Simulation summary

| compound | case | method | remark | mean reaction energy between zero coverage and this coverage [eV] |
|---|---|---|---|---|
| initially bare m-ZrO2(-111) after substitution of 3.0 O/nm² by 2 Br per O removed | reaction O(surface) + Br2(g) → 2 Br(surface) + 1/2 O2(g), surface unit cell of 1.33 nm² | HSE06//r2SCAN+rVV10 | not checked against measurements | 0.02 |